Computed values

The (110) surface of Nb3Mo4 in C2/m (9.2 Å film) was studied in PBE, where its work function equals 3.75 eV.